Calculated properties

1. Si (#227), cleavage fracture on a (111) plane decorated with Ti_Si substitutional defects, 1.95 Ti atoms/nm² (1 per 4 primitive surface cells), charge-neutral supercell, cleaved between atomic layers 2.36 Å apart: r2SCAN+rVV10 on r2SCAN geometries (remark: not checked against measurements) change in unrelaxed cleavage energy per Ti atom with respect to the pristine crystal -0.45 eV, ideal cleavage strength (rigid separation, estimated at the opening where the r2SCAN stress peaks) 21.0 GPa, relative change in cohesive strength vs. the pure crystal (estimated at the r2SCAN peak-stress separation) -7.5 %